formula, space group, theory, remark, result, observed
AuCa6N3Br2, P-3m1, r²SCAN + spin-orbit coupling, -, SOC-induced valence-band spin splitting 0.00 meV; coefficient α of the SOC-induced valence-band spin splitting 0.00 eV Å; spin-splitting energy ΔE (CB) 0.00 meV; SOC-induced spin-splitting parameter α (conduction band) 0.00 eV Å, -
BaCoP, P21/c, DFT (r2SCAN), -, energy above the hull (EAH) 123 meV per atom; cohesive energy per atom 4.14 eV/atom; calculated density 5.34 g cm⁻³, -
Al15Ni3Ge4, Im-3m, DFT (r2SCAN), -, ratio of absorption cross-section to particle volume for a small sphere suspended in water at wavelengths of 400 to 700 nm 8.0 μm²/μm³; ratio of absorption cross-section to particle volume for a small sphere suspended in water at wavelengths of 700 to 1350 nm 2.4 μm²/μm³, -
Ga3AgPt4La2, P-4m2, DFT (r2SCAN), -, La 5d PDOS per atom integrated over occupied states 2.0; DOS-weighted average of E − E_F over occupied La 5d states -3.01 eV; La 4f PDOS per atom integrated over occupied states 0.2; DOS-weighted average of E − E_F over occupied La 4f states -2.27 eV; Pt 5d PDOS per atom integrated over occupied states 9.0; DOS-weighted average of E − E_F over occupied Pt 5d states -3.60 eV, -
Al2Pd4Y3, C2/m, DFT (r2SCAN), -, aluminum electric field gradient (V_zz) 3.43 ×10²¹ V/m²; Al-site field-gradient asymmetry parameter 0.15; modulus of the aluminum nuclear quadrupole coupling e²Qq/h 12.2 MHz; highest-frequency Al NQR line 3.64 MHz, -
RbHgGa2I8, P-3, hybrid DFT (HSE06), -, largest absolute integrated magnetization in any Hg atomic sphere 0.36 μ_B, -
In4PtSr, Cmcm, DFT (r2SCAN), -, "plasma energy ħω_p 4.81 eV; root-mean-square Fermi velocity 8.03 ×10⁵ m/s; figure of merit ρ_0λ 18.3 ×10⁻¹⁶ Ω m²; ħω_p,min 3.83 eV; largest intraband plasma frequency 5.61 eV; ρλ product along the best axis 14.0 ×10⁻¹⁶ Ω m²", -
Os2Eu3O10, C2/m, hybrid DFT (HSE06), -, theoretical E_gap 0.5 eV, -
NbInS2, P63/mmc, DFT (r2SCAN), "metallic, and in good metals electrons carry most of the heat", "bulk modulus divided by modulus of rigidity 1.98; P-wave velocity V_P 4.16 km/s; v_t 2.28 km/s; mean sound velocity v_m 2.55 km/s; θ_D 275 K; κ_L,min 0.64 W m⁻¹ K⁻¹", -
Pt8NiY3, Cm, DFT (r2SCAN), -, maximum local spin magnetic moment μ_spin within a sphere 0.84 μ_B, -
Rb2Ge2S5, C2/c, r²SCAN+rVV10, -, energy above the hull (EAH) 0.0 meV per atom; cohesive energy per atom 3.72 eV/atom; calculated density 3.09 g cm⁻³, "Rb2Ge2S5 (monoclinic): density = 3.11 g/cm³ (calculated from lattice parameters, X-ray)"
Cu3Pd12Nb, P4/mmm, DFT (r2SCAN), -, ε_1 at 633 nm -13; absorptive part ε_2 of the complex permittivity for 633 nm light 22, -
P2TeSe6, R3, hybrid DFT (HSE06), -, theoretical smallest valence-to-conduction band separation at the same k-point 2.01 eV; bandgap calculated with spin–orbit coupling (SOC) 1.58 eV; theoretical lowest direct energy gap with spin–orbit effects 1.75 eV, -
Sr3AsCl3, Pm-3m, hybrid DFT (HSE06), -, theoretical E_gap 2.4 eV, -
Sn2La3Ge2, Immm, DFT (r2SCAN), -, 450 nm reflectance 46 %; 550 nm reflectance 44 %; 633 nm reflectance 43 %; 650 nm reflectance 45 %, -
Al2ZnPd4Y, R-3m, DFT (r2SCAN), -, density of electronic states at ε_F 0.41 per eV per atom, -
Zr5Sn2Si2, Cmce, DFT (r2SCAN), -, ratio of absorption cross-section to particle volume for a small sphere suspended in water at wavelengths of 400 to 700 nm 14 μm²/μm³; ratio of absorption cross-section to particle volume for a small sphere suspended in water at wavelengths of 700 to 1350 nm 5.7 μm²/μm³, -
KMoO2(AsO4), Pnma, DFT (r2SCAN), -, K 3p PDOS per atom integrated over occupied states 6.0; band center ε_3p − E_VBM of occupied K states -10.68 eV; Mo 4d PDOS per atom integrated over occupied states 3.4; band center ε_4d − E_VBM of occupied Mo states -3.91 eV; As 4s PDOS per atom integrated over occupied states 0.5; band center ε_4s − E_VBM of occupied As states -8.41 eV, -
In9Ir2Ca, P6/mmm, DFT (r2SCAN), -, imaginary dielectric function ε_2 (interband only) at 0.5 eV 20; imaginary dielectric function ε_2 (interband only) at 0.75 eV 23; imaginary dielectric function ε_2 (interband only) at 1 eV 28; imaginary dielectric function ε_2 (interband only) at 1.25 eV 34; imaginary dielectric function ε_2 (interband only) at 1.5 eV 39; imaginary dielectric function ε_2 (interband only) at 2 eV 33, -
ZrNiBi2O6, P21/c, r²SCAN+U, -, density-of-states mass of conduction electrons 1.6 m_0; effective DOS N_c (T = 300 K) 5.3e+19 cm⁻³; energy separation to the next conduction band of the same spin 0.01 eV; hole effective mass m_p* 1.7 m_0; density of states effective mass of holes 1.8 m_0; valence band effective density of states N_v at 300 K 6.1e+19 cm⁻³, -
In2Au2Sr, P4/nmm, DFT (r2SCAN), -, "plasma energy ħω_p 5.07 eV; root-mean-square Fermi velocity 7.67 ×10⁵ m/s; figure of merit ρ_0λ 15.2 ×10⁻¹⁶ Ω m²; ħω_p,min 3.71 eV; largest intraband plasma frequency 5.63 eV; ρλ product along the best axis 12.1 ×10⁻¹⁶ Ω m²", -
YbGa5, I4/mmm, DFT (r2SCAN), -, Yb 5d PDOS at E_F (states/eV/Yb atom) 0.37; Yb 4f PDOS at E_F (states/eV/Yb atom) 0.34; Ga 4s PDOS at E_F (states/eV/Ga atom) 0.041; Ga 4p PDOS at E_F (states/eV/Ga atom) 0.16, -
CrPd2Pt5, I4/mmm, DFT (r2SCAN), -, "plasma energy ħω_p 4.55 eV; root-mean-square Fermi velocity 2.97 ×10⁵ m/s; figure of merit ρ_0λ 8.33 ×10⁻¹⁶ Ω m²; ħω_p,min 3.79 eV; largest intraband plasma frequency 4.89 eV; ρλ product along the best axis 7.38 ×10⁻¹⁶ Ω m²", -
Li3Ni2RuO6, C2/m, r²SCAN+U, -, average Bader charge of Li 0.91 e; average Bader charge of Ni 1.29 e; average Bader charge of Ru 2.07 e; average Bader charge of O -1.23 e, -